Simulation summary

Q: What does HSE06+D3 give for an isolated sheet of Ca$_2$SCl$_2$ (space group R$\bar{3}$m, No. 166) (2 layers thick)?
A: The cleavage energy E$_{cl}$ is 0.15 J/m².

Q: What does SevenNet-0+D3(BJ) (machine-learned potential) give for a sheet of rhombohedral Bi2Te3 (space group R-3m) (2 layers)?
A: The cleavage energy E$_{cl}$ is 0.42 J/m².

Task: estimate the r²SCAN+rVV10 result for a sheet of CoSeBr (space group C2/m) (3 layers).
Answer: cleavage energy E$_{cl}$ 0.31 J/m²

Q: What does rVV10 give for a sheet of Mo2S3Te (space group C2/m) (1 layer)?
A: The cleavage energy E$_{cl}$ is 0.44 J/m².

Task: estimate the rVV10 result for an isolated sheet of NbGeTe$_4$ (space group Cmc2$_1$, No. 36) (2 layers thick).
Answer: cleavage energy E$_{cl}$ 0.47 J/m²

Task: estimate the r²SCAN+D3(BJ) result for an isolated sheet of CaPS$_3$ (space group R$\bar{3}$, No. 148) (3 layers thick).
Answer: cleavage energy E$_{cl}$ 0.26 J/m²

Task: estimate the rev-vdW-DF2 result for an isolated sheet of 3R-WS$_2$ (4 layers thick).
Answer: cleavage energy E$_{cl}$ 0.41 J/m²

Task: estimate the PET-MAD-S 1.6+D3(BJ) (machine-learned potential) result for an isolated sheet of LaPtI (space group P$\bar{3}$m1, No. 164) (1 ML).
Answer: cleavage energy E$_{cl}$ 0.25 J/m²

Task: estimate the r²SCAN+rVV10 result for an isolated sheet of CoTeI (space group C2/m, No. 12) (2 layers thick).
Answer: cleavage energy E$_{cl}$ 0.30 J/m²

Task: estimate the BLYP+D3(BJ) result for an isolated sheet of AlSe (space group P6$_3$mc, No. 186) (4 layers thick).
Answer: cleavage energy E$_{cl}$ 0.56 J/m²

Q: What does PET-MAD-S 1.6+D3(BJ) (machine-learned potential) give for a sheet of MoSeTe (space group Pnnm) (3 layers)?
A: The cleavage energy E$_{cl}$ is 0.51 J/m².

Task: estimate the r²SCAN+rVV10 result for a sheet of CrGe2F6 (space group P-1) (1 layer).
Answer: cleavage energy E$_{cl}$ 0.21 J/m²